{"formula": "Ba2NbIrO6", "sg": "Fm-3m", "case": "Bi substituting for Ba, 1 in 8", "xc": "TASK", "computed maximum gap around the Fermi energy [eV]": 1.522, "computed HOMO-LUMO gap [eV]": 0.000}
{"formula": "pyrochlore gadolinium titanate", "case": "Sr_Gd, 1 in 8", "xc": "HSE06 hybrid DFT", "computed maximum gap around the Fermi energy [eV]": 4.134, "computed HOMO-LUMO gap [eV]": 0.000, "M_tot per cell [Bohr magnetons]": 48, "largest atomic spin magnetic moment [Bohr magnetons]": 6.840, "lab value": "undoped Gd2Ti2O7 (cubic pyrochlore, Fd-3m): band gap = 3.5 eV"}
{"formula": "SnGe5SeTe5", "sg": "No. 1", "xc": "HSE06 hybrid DFT", "computed maximum gap around the Fermi energy [eV]": 0.706, "computed HOMO-LUMO gap [eV]": 0.706}
{"formula": "CaGe2O5", "sg": "No. 2", "case": "Ru_Ge (site 3 of 3), 1 in 8", "xc": "HSE06 hybrid DFT", "computed maximum gap around the Fermi energy [eV]": 2.909, "computed HOMO-LUMO gap [eV]": 2.909}
{"formula": "Pb2SO4F2", "sg": "No. 15", "case": "Se_F, 1 in 8", "xc": "HISS", "remark": "doubtful: the cell isn't fully relaxed", "computed maximum gap around the Fermi energy [eV]": 2.777, "computed HOMO-LUMO gap [eV]": 2.016, "M_tot per cell [Bohr magnetons]": 1, "largest atomic spin magnetic moment [Bohr magnetons]": 0.688}
{"formula": "ZnIn2SnO6", "sg": "No. 146", "xc": "HISS", "computed maximum gap around the Fermi energy [eV]": 4.008, "computed HOMO-LUMO gap [eV]": 4.008}
{"formula": "chalcopyrite CdSnP2", "sg": "I-42d", "xc": "r2SCAN meta-GGA", "computed maximum gap around the Fermi energy [eV]": 0.780, "computed HOMO-LUMO gap [eV]": 0.780, "lab value": "band gap = 1.15 eV (chalcopyrite)"}
{"formula": "YScAlN3", "sg": "No. 156", "case": "V_Y (q = 0) (site 2 of 2), 48-atom cell", "xc": "r2SCAN+rVV10", "computed maximum gap around the Fermi energy [eV]": 0.832, "computed HOMO-LUMO gap [eV]": 0.000}